Calculated properties

We ran PBE on LiFeNbO₄ (space group Imma) (strained +3% in shear between [100] and [010]) and found that its net magnetization is 0.57 Bohr magnetons per atom. When ZrW₃Si₈ (space group Amm2) is calculated with MS2, the computed energy gap is 0.00 eV.